Simulation summary

ReAg2Cl6 in R-3 by rVV10 (remark: not the ground state) -> maximum spin magnetic moment on a single atom 1.742 μB
CdTl2In2As4Se in R3m by MACE-MPA-0+D3(BJ) (machine-learned potential) -> enthalpy of formation -0.11 eV per atom